When monoclinic sodium lithium yttrium sulfide (Na<sub>2</sub>LiY<sub>3</sub>S<sub>6</sub>) (C2/m) is calculated with B3LYP (remark: doubtful: it includes the strain energy of another functional's geometry), the energy of mixing from NaYS2 and LiYS2 in the R-3m structure is 6.734 meV/atom.